Crystal, Symmetry, System, Method, Mean lattice thermal conductivity at 300 K by the Boltzmann equation in r2SCAN [W/(m K)], Lattice thermal conductivity in its worst direction at 300 K by the Boltzmann equation in r2SCAN [W/(m K)], Ratio of the best direction's lattice thermal conductivity to the worst's at 300 K by the Boltzmann equation in r2SCAN, "Mean width of the phonons, as a share of their frequency, in r2SCAN at 300 K [%]", Share of the lattice thermal conductivity that is tunnelling between modes in r2SCAN at 300 K [%]
AlCsHgTe3, C2/c, temperature: 300, Boltzmann equation in r2SCAN, 0.33, 0.17, 2.46, 5.9, 38